Simulation summary

Within revPBE+D3(BJ), the pyrite-type MgTe<sub>2</sub>(111) surface (#205) (8.2 Å film) (remark: doubtful: it includes the strain energy of another functional's geometry) is found to have a surface energy σ of 0.9 J/m^2. Within PET-MAD-S 1.6 (machine-learned potential), the BiTlCl<sub>4</sub>(010) surface (#65) (10.1 Å film) is found to have a surface energy σ of 0.0 J/m^2. Within r2SCAN, the ordered W<sub>0.75</sub>Mo<sub>0.25</sub>Si<sub>2</sub>(010) surface (#65) (7.9 Å film) (remark: doubtful: it includes the strain energy of another functional's geometry) is found to have a surface energy σ of 2.5 J/m^2. The (110) surface of TiSiO4 (Imm2) (14.6 Å film) was studied in LAK (remark: doubtful: it includes the strain energy of another functional's geometry), where its surface energy σ equals 1.4 J/m^2. Within PBE, the bcc Fe(110) surface (9.8 Å film) (remark: doubtful: it includes the strain energy of another functional's geometry) is found to have a surface energy σ of 2.5 J/m^2. In experiments on Fe (bcc, Im-3m), the mean surface energy is 2.1 J/m². The (010) surface of Ti2SiGe (P21/m) (5.4 Å film) was studied in PET-MAD-S 1.6 (machine-learned potential), where its surface energy σ equals 1.8 J/m^2. the γ-Y<sub>2</sub>Si<sub>2</sub>O<sub>7</sub>(010) surface (#14) (16.2 Å film) was studied in PBE (remark: doubtful: it includes the strain energy of another functional's geometry), where its surface energy σ equals 0.9 J/m^2. Within PBEsol+D3, the ordered Ba<sub>0.5</sub>Sr<sub>0.5</sub>Cl<sub>2</sub>(101) surface (#123) (8.2 Å film) is found to have a surface energy σ of 0.3 J/m^2. Within PBEsol, the AlB2-type ScB<sub>2</sub>(11-20) surface (6.3 Å film) is found to have a surface energy σ of 3.3 J/m^2. the SnPb<sub>2</sub>S<sub>2</sub>Te(11-20) surface (#156) (8.7 Å film) was studied in PET-MAD-S 1.6 (machine-learned potential), where its surface energy σ equals 0.2 J/m^2. the zinc blende ZnSe(110) surface (#216) (8.1 Å film) was studied in MACE-MPA-0+D3(BJ) (machine-learned potential), where its surface energy σ equals 0.6 J/m^2. As measured, it has a surface energy of 0.6 J/m² ((110) face, fracture energy, fracture experiments). Within PBE, the (100) surface of BaAl4 (I4/mmm) (6.8 Å film) (remark: doubtful: it includes the strain energy of another functional's geometry) is found to have a surface energy σ of 0.8 J/m^2.